r2SCAN run on K4FeTe3 (C2/c) finished: volume = 39.6 Å³ per atom
r2SCAN run on Ni3Pd6Te (C2/m) finished: shear modulus = 40 GPa, Young's modulus E = 110 GPa
r2SCAN+U run on LiCrHB2O6 (C2/c) finished: shear modulus = 93 GPa, Young's modulus E = 234 GPa
r2SCAN run on LaNi8 (R-3m) finished: total magnetic moment per atom = 0.47 μB per atom